Crystal  Space group  System  Theory  Remark  Result
In substituting for Hf near the a-HfO<sub>2</sub>/a-InGa<sub>3</sub>Zn<sub>2</sub>O<sub>8</sub> interface  -  1.5 Å from interface 1 in a-HfO<sub>2</sub>, coordinated by 5 O  TASK  one site in one model; one charge is only metastable; the glass itself may hold the carrier; the same calculation in HSE06 missed its lab check  (0/-1) charge transition level above the VBM of amorphous InGa<sub>3</sub>Zn<sub>2</sub>O<sub>8</sub> 0.10 eV
wurtzite AlN  P63mc  C on N's site next to Si on Al's site, charge +1, spin 1/2, about Cs symmetry, nucleus: Al with 4 N at 1.88 to 1.94 Å, 2.95 Å from the atom with the most spin  r2SCAN on HSE06 geometries  the sign means little, as η is near 1  aluminum-27 nuclear quadrupole coupling eQV_zz/h 3.40 MHz